crystal; symmetry; system; method; remark; result
AgP3O8; #12; (110) surface plane, 12.3 Å thick layer; mBEEF; -; VBM depth below vacuum 6.82 eV
YPd3AuB; P6/mmm; Ca substituting for Y (18-fold site), 1 in 6; r2SCAN; -; density of electronic states g(E) within roughly 0.4 eV on either side of the Fermi level 0.351 states/eV per atom
Ga4BAs3Sb2; #160; neutral hydrogen in an interstitial position, 40-atom cell, μ_i = μ_i(pure element); PBEsol; doubtful; defect formation enthalpy ΔH_f 0.52 eV
Hf2ZrNi2Si3; #12; -; PET-OMat-S (machine-learned potential); -; bulk elastic modulus 161 GPa